Computed values

With r2SCAN, we obtain for BiAlCl4 [R3] a magnetization M of 0.00 μB per atom.